Computed values

crystal	symmetry	case	theory	remark	result
ZnMgSe2	No. 115	Ti interstitial defect, ordered alloy	HSE06	a lower state may be missing; a charge may not be stable; a further charge may be stable; this method missed its lab check	q_max (stable charge states) 4 e
Pb2ZrTiO6 (PZT 50/50)	No. 160	substitutional Re impurity at the Zr site	HSE06	-	q_max (stable charge states) 3 e; lowest value of q among the stable charge states -2 e
CdMg3Te4	No. 215	substitutional Au impurity at the Mg site, ordered alloy	DD-RSH-CAM	a charge may not be stable; this method missed its lab check	q_max (stable charge states) 3 e